Simulation summary

Compound & Space group & Case & Method & Result \\
\hline
CaZrO$_{3}$ & P3m1 & neutral point defect V$_{\mathrm{Zr}}$, under +2% of biaxial strain in the (0001) plane (on the ordered crystal's own axes), 30-atom cell & vdW-DF & calculated widest DOS gap near the Fermi level E$_{F}$ 2.470 eV; calculated E$_{LUMO}$ − E$_{HOMO}$ 0.483 eV \\
MnFeP2S6 & C2 & sheet, 1 layer & rev-vdW-DF2 & workfunction 5.35 eV \\